compound & symmetry & case & method & remark & result \\
\hline
HfZrSe2Te2 & - & 2D slab & DFT (r2SCAN) & - & density of states within about 0.2 eV of the Fermi level 0.116 states/eV per atom \\
ZrRh & Pm-3m & - & WC & - & density of states within about 0.2 eV of the Fermi level 0.930 states/eV per atom; mean Fermi velocity 5.612 10⁵ m/s \\
tetragonal AuSbS2 & P4mm, No. 99 & ε = +2.4% along [110], all other strain components zero & PBE+D3(BJ) & - & density of states within about 0.2 eV of the Fermi level 0.233 states/eV per atom; mean Fermi velocity 10.36 10⁵ m/s; uniaxial stress, positive in tension 3.712 GPa \\
hexagonal LuAsSe2Te2 & P-6m2, No. 187 & - & PBE+D3(BJ) & - & density of states within about 0.2 eV of the Fermi level 0.743 states/eV per atom \\
trigonal Ga4N3Sb & P3m1, No. 156 & - & PBEsol+SOC & - & density of states within about 0.2 eV of the Fermi level 0.136 states/eV per atom \\
TaVN2 & P-6m2 & on the lattice of TaNbN2 & DFT (PBE) & doubtful & density of states within about 0.2 eV of the Fermi level 0.085 states/eV per atom \\
TiNi2Al & Fm-3m & - & DFT (LDA) & - & density of states within about 0.2 eV of the Fermi level 0.855 states/eV per atom; mean Fermi velocity 2.903 10⁵ m/s \\
rhombohedral CoGe & R-3m, No. 166 & +1% biaxial strain in (11-20), no Poisson relaxation & rev-vdW-DF2 & - & density of states within about 0.2 eV of the Fermi level 0.858 states/eV per atom; mean Fermi velocity 3.399 10⁵ m/s; spin polarisation near the Fermi level -19.84 %; largest spin moment on one atom 0.262 μB \\
tetragonal In4S & P-421c, No. 114 & - & DFT (PBEsol) & - & density of states within about 0.2 eV of the Fermi level 0.407 states/eV per atom \\
monoclinic ZrW3N4 & C2/m, No. 12 & - & DFT (r2SCAN) & - & density of states within about 0.2 eV of the Fermi level 0.439 states/eV per atom \\
monoclinic Co4HfZrSi4 & C2/m, No. 12 & - & DFT (PBE) & - & density of states within about 0.2 eV of the Fermi level 0.527 states/eV per atom \\
monoclinic MnRuP2 & P21/m, No. 11 & -1.5% (100) biaxial strain & DFT (PBEsol) & - & density of states within about 0.2 eV of the Fermi level 0.485 states/eV per atom; energy relative to the unstrained cell 7.208 meV/atom; mean in-plane stress, positive in tension -6.516 GPa \\
hexagonal Ti3Ir3GeSi2 & P-62m, No. 189 & - & DFT (LDA) & - & density of states within about 0.2 eV of the Fermi level 0.674 states/eV per atom \\
Na3N & P6/mmm & +3.38% shear strain between [0001] and [1-100] & DFT (PBEsol) & doubtful & density of states within about 0.2 eV of the Fermi level 0.101 states/eV per atom \\
monoclinic AgAuNi4Sn4 & Pm, No. 6 & - & DFT (LDA) & - & density of states within about 0.2 eV of the Fermi level 0.357 states/eV per atom \\
TiVO4 & Cmmm & +2.4% biaxial strain in the (100) plane & DFT (LDA) & - & density of states within about 0.2 eV of the Fermi level 0.523 states/eV per atom; spin polarisation near the Fermi level 98.44 %; largest spin moment on one atom 1.020 μB \\